Simulation summary

| Formula | Space group | System | Method | Remark | Surface energy σ [J/m^2] |
|---|---|---|---|---|---|
| manganese phosphide (Mn₃P) | Cmcm | (001) surface, 5.2 Å film | hybrid DFT (HSE06) | not the ground state; doubtful: it includes the strain energy of another functional's geometry | 0.54 |